When SrScAs in P4/nmm is calculated with HSE06 (remark: doubtful: it includes the strain energy of another functional's geometry), the energy of formation is -1.00 eV per atom.